First-principles data

At the r²SCAN with half a core hole level, an O atom (neighbours Ga at 1.84 Å (which has 4 O), Ga at 1.84 Å (4 O), In at 2.16 Å (6 O); 3.86 Å from the defect) at an O vacancy (charge 0; the missing O was bonded to 1 In and 2 Ga; nearest metals Ga at 1.4 Å, In at 1.9 Å, Ga at 2.2 Å, In at 3.6 Å and Ga at 3.7 Å) in amorphous indium-gallium oxide (1:1 In:Ga) (remark: such values missed their lab check; a learned potential made the glass) shows an O K-edge NEXAFS onset shift referenced to the same atom without the defect of 0.47 eV and a shift in the center of gravity of the O K-edge absorption relative to the same atom without the defect of 0.17 eV.

According to r²SCAN with half a core hole, an O atom (neighbours Ga at 1.86 Å (which has 3 O), In at 2.12 Å (5 O), In at 2.19 Å (5 O); 3.13 Å from the defect) at an O vacancy (charge 0; the missing O was bonded to 1 In, 1 Ga and 2 Zn; nearest metals Ga at 1.5 Å, In at 1.9 Å, Zn at 2.4 Å, Zn at 2.5 Å and Zn at 3.6 Å) in a-InGaZnO₄ (low density, 5.24 g/cc) (remark: such values missed their lab check; a learned potential made the glass) has an O K-edge NEXAFS onset shift referenced to the same atom without the defect of -0.66 eV and a shift in the center of gravity of the O K-edge absorption relative to the same atom without the defect of -0.17 eV.

According to r²SCAN with half a core hole, an O atom (neighbours Ga at 1.87 Å (which has 4 O), Ga at 1.91 Å (4 O), In at 2.33 Å (6 O), In at 2.37 Å (7 O); 3.96 Å from the defect) at an O vacancy (charge 0; the missing O was bonded to 3 In and 1 Ga; nearest metals In at 2.0 Å, In at 2.1 Å, In at 2.1 Å, Ga at 2.3 Å and Ga at 4.0 Å) in amorphous indium-gallium oxide (2:1 In:Ga) (remark: such values missed their lab check; a learned potential made the glass; it may ionize in a larger cell) has an O K-edge NEXAFS onset shift referenced to the same atom without the defect of 0.53 eV and a shift in the center of gravity of the O K-edge absorption relative to the same atom without the defect of 0.24 eV.

At the LAK with a full core hole on r²SCAN geometries level, an O atom (neighbours Ga at 1.82 Å (which has 4 O), Ga at 1.94 Å (5 O), Ga at 1.98 Å (6 O); 2.28 Å from the defect) at an O vacancy (charge +2; the missing O was bonded to 3 Ga; nearest metals Ga at 2.1 Å, Ga at 2.1 Å, Ga at 2.2 Å, Ga at 3.1 Å and Ga at 3.1 Å) in Ga₂O₃ in the amorphous state (remark: such values missed their lab check; a learned potential made the glass) shows an O K-edge NEXAFS onset shift referenced to the same atom without the defect of -0.19 eV and a shift in the center of gravity of the O K-edge absorption relative to the same atom without the defect of -0.26 eV.